Simulation summary

crystal & space group & case & functional & remark & result & experimental value \\
\hline
tetragonal Al2AsSb & P-4m2 & under uniaxial strain of -3% in the [100] direction, other dimensions fixed & rVV10 & - & average electron effective mass 0.15 m_0 & - \\
TiFe & Pm-3m & +1.2% biaxial strain in the (001) plane & PET-OMat-S (machine-learned potential) & without LO-TO splitting & highest phonon wavenumber at q = 0 (without LO–TO splitting) 226 cm-1 & - \\
GaAl3As4 & Pm & +0.75% shear strain between [001] and [100] & HSE06@PBE & - & calculated band-gap energy 1.75 eV & unstrained Ga0.25Al0.75As (alloy, F-43m): band gap 2.0 eV (300 K, indirect, Schottky barrier photoresponse) \\
WVS4 & - & two-dimensional structure, under an in-plane biaxial strain of +0.8% & DFT-r2SCAN & without LO-TO splitting & highest phonon wavenumber at q = 0 (without LO–TO splitting) 417 cm-1 & - \\
trigonal MgCd2ZnS4 & P3m1 & - & DFT-PBEsol & - & average electron effective mass 0.16 m_0 & - \\
Sn3SSeTe & Cm & - & DFT-PBE & - & E_form -0.34 eV per atom & - \\
monoclinic Mg6CdZnO8 & C2/m & uniaxial strain ε = +2.25% along [100] & PBE+D3(BJ) & - & calculated band-gap energy 2.43 eV & - \\
trigonal K2NaNb3O9 & P3m1 & - & DFT-PBE & - & E_form -2.50 eV per atom & - \\
HfSnS4 & - & two-dimensional structure & PET-OMat-S (machine-learned potential) & - & E_form -0.94 eV per atom & - \\
InGaSe3 & I4/mcm & - & MACE-MPA-0 (machine-learned potential) & doubtful: it relaxed to a cell whose proportions differ from the given one's by over 8% & E_form -0.11 eV per atom & - \\
hawleyite (CdS) & - & uniaxial strain ε = +2% along [001] & GW (G₀W₀@PBE) & - & calculated direct gap Eg,dir 1.888 eV & unstrained CdS (β, zincblende, F-43m): band gap 2.5 eV \\
tetragonal CsLiZnF4 & P4/mmm & - & mBJ & - & harmonic mean of the directional hole effective masses 2.268 m_0 & - \\
tetragonal Ca4PSbO & I4mm & - & DFT-PBE & doubtful: it includes the strain energy of another functional's geometry & E_form -1.65 eV per atom & - \\
monoclinic Sc6AlN7 & C2/m & - & DFT-PBE & doubtful: it includes the strain energy of another functional's geometry & E_form -2.00 eV per atom & - \\
Ge2ZrTiO6 & I4mm & - & DFT-PBE & - & harmonic mean of the directional hole effective masses 0.653 m_0 & - \\
tetragonal Zn2SeS & P-4m2 & -1% equibiaxial strain in (001) & DFT-PBEsol & without LO-TO splitting & highest phonon wavenumber at q = 0 (without LO–TO splitting) 291 cm-1 & - \\